{"compound": "Cu₂MgSnTe₄", "space_group": "I-42m, No. 121", "method": "phonons at Γ and the response to a field (r²SCAN+rVV10)", "AMSET input static dielectric constant ε0": 13.5, "effective polar optical phonon energy [meV]": 24}
{"compound": "Mg3CdTe4", "space_group": "P-4m2", "method": "phonons at Γ and the response to a field (r²SCAN+rVV10)", "AMSET input static dielectric constant ε0": 7.9, "effective polar optical phonon energy [meV]": 28}
{"compound": "Li₂SiS₃", "space_group": "Cmc2₁, No. 36", "method": "phonons at Γ and the response to a field (r²SCAN)", "AMSET input static dielectric constant ε0": 6.7, "effective polar optical phonon energy [meV]": 58}
{"compound": "Cu3VSe4", "space_group": "P-43m", "method": "phonons at Γ and the response to a field (r²SCAN+rVV10)", "AMSET input static dielectric constant ε0": 8.4, "effective polar optical phonon energy [meV]": 24}